## reaction Sc(Me-amd)3* → Sc(Me-amd)2* + Me-amd* on Al/Sc-terminated Al3Sc(111) precovered with 2.0 Me-amd per nm², 2.03 nm² cell, Me-amd: N,N'-dimethylacetamidinate
rev-vdW-DF2 results
remark: the layer rearranges into a higher form than its reference, and a lower one may exist
TS Sc···N distance (bond cleavage): 3.60 angstrom
imaginary frequency of the transition state (magnitude, rigid slab): 88 cm^-1
net atomic Bader charges summed over the adsorbate in the transition state: -0.69 e
ZPE correction to E_a,fwd: 0.06 eV